Simulation summary

Cu3TaSe2S2 [Cmm2] by r2SCAN -> calculated density 5.68 g cm⁻³, signed distance to the hull of all other phases (positive above) -2 meV per atom, atomisation energy per atom 4.49 eV per atom
VAsO4 [Pbcn] by r2SCAN+rVV10 -> calculated density 4.23 g cm⁻³, signed distance to the hull of all other phases (positive above) 132 meV per atom, atomisation energy per atom 5.10 eV per atom
Zr3ZnC [Cmcm] by r2SCAN -> calculated density 6.57 g cm⁻³, signed distance to the hull of all other phases (positive above) -21 meV per atom, atomisation energy per atom 5.83 eV per atom, total density of states (TDOS) at E_F 0.62 per eV per atom
Bi2Zr4O11 [C2/c] by r2SCAN -> calculated density 6.22 g cm⁻³, signed distance to the hull of all other phases (positive above) 66 meV per atom, atomisation energy per atom 6.40 eV per atom
CaNiGe [P4/nmm] by revTPSS -> calculated density 5.05 g cm⁻³, total density of states (TDOS) at E_F 0.70 per eV per atom
BaMgCdSe3 [Cmcm] by r2SCAN+rVV10 -> calculated density 5.36 g cm⁻³, signed distance to the hull of all other phases (positive above) 78 meV per atom, atomisation energy per atom 3.71 eV per atom
TaV2C2 [R-3m] by LDA -> calculated density 9.57 g cm⁻³, signed distance to the hull of all other phases (positive above) 67 meV per atom, total density of states (TDOS) at E_F 0.50 per eV per atom
ErCuAs2 [P4/nmm] by r2SCAN -> calculated density 8.66 g cm⁻³, signed distance to the hull of all other phases (positive above) -20 meV per atom, total density of states (TDOS) at E_F 0.19 per eV per atom
LaPd2In [P63/mmc] by r2SCAN -> calculated density 8.76 g cm⁻³, signed distance to the hull of all other phases (positive above) -9 meV per atom, atomisation energy per atom 4.48 eV per atom, total density of states (TDOS) at E_F 0.49 per eV per atom
sphalerite (ZnS) by optB86b-vdW -> calculated density 4.10 g cm⁻³, signed distance to the hull of all other phases (positive above) -502 meV per atom [measured: density 4.09 g/cm³ (α, cubic, 293 K)]
Zr2CTe [P63/mmc] by r2SCAN -> calculated density 7.33 g cm⁻³, signed distance to the hull of all other phases (positive above) -29 meV per atom, atomisation energy per atom 6.36 eV per atom, total density of states (TDOS) at E_F 0.21 per eV per atom
SrIrO4 [C2/c] by r2SCAN -> calculated density 6.32 g cm⁻³, signed distance to the hull of all other phases (positive above) 22 meV per atom, atomisation energy per atom 5.00 eV per atom
La2MgO2Se2 [P42/nmc] by r2SCAN -> calculated density 5.34 g cm⁻³, signed distance to the hull of all other phases (positive above) 53 meV per atom, atomisation energy per atom 5.75 eV per atom
Cu2MoO4 [Fddd] by r2SCAN+U -> calculated density 4.19 g cm⁻³, signed distance to the hull of all other phases (positive above) 76 meV per atom
WMn2B4 [Immm] by r2SCAN -> calculated density 9.37 g cm⁻³, signed distance to the hull of all other phases (positive above) 37 meV per atom, atomisation energy per atom 5.99 eV per atom, total density of states (TDOS) at E_F 0.30 per eV per atom
InGa2Sb3 [Cc] by r2SCAN+rVV10 -> calculated density 5.65 g cm⁻³, signed distance to the hull of all other phases (positive above) 7 meV per atom, atomisation energy per atom 3.05 eV per atom